Simulation summary

amorphous SiO2 with 4.1 OH per nm², C atom (in C2H6Al; bonded to 3 H and Al; one of 2 alike) of reacted AlHMe2 (split into C2H6Al (on O) and H (on Si)), coverage 0.69 per nm²
functional: HSE06 ΔSCF on r²SCAN+rVV10 geometries
remark: not checked against measurements; one small patch, and a learned potential made the glass; the surface is metastable, as it has a lower form; other products may be lower
core-level C 1s binding-energy shift (relative to C bonded to 3 H and Al in gaseous AlHMe2): -0.83 eV